Simulation summary

* Mg3(BO3)(OH)3 [P63/m]: r2SCAN second-order elastic constant C11 242 GPa, second-order elastic constant C12 73.4 GPa, second-order elastic constant C13 55.9 GPa, second-order elastic constant C33 187 GPa, second-order elastic constant C44 48.3 GPa
* Na2PtCl6 [P21/c, No. 14]: r2SCAN average Bader charge of Na 0.90 e, average Bader charge of Pt 1.07 e, average Bader charge of Cl -0.48 e
* Rb2YIO6 [R-3m, No. 166]: r2SCAN density of states effective mass for electrons 1.0 m_e, effective DOS N_c (T = 300 K) 2.6e+19 cm^-3, CB1–CB2 separation 1.04 eV, m_h* 6.6 m_e, m_h* (DOS) 5.6 m_e, N_V (300 K) 3.3e+20 cm^-3
* ScNi6Cu6 [Immm, No. 71]: r2SCAN free-carrier plasma energy without interband screening 4.15 eV, lowest unscreened intraband plasma energy over electric-field directions 3.62 eV, lowest bulk plasmon energy 9.23 eV, plasmonic quality factor −ε_1/ε_2 at 633 nm 0.39, absorptance averaged over the solar spectrum in the opaque limit 34 %, fraction of daylight transmitted by a 10-nm-thick film 24 %